Simulation summary

With RPBE, we obtain for diffusion of the interstitial F along the coincidence interface of tetragonal MoSi2(110) with Ti-terminated TiN(111) (matched at 4:9 surface cells, rotated by 0.1°, TiN strained by 0.9% and 0.6%) (remark: the same calculation in r2SCAN missed its lab check; an idealized interface) a segregation energy from the same defect in bulk MoSi2 (negative if bound) of -3.77 eV.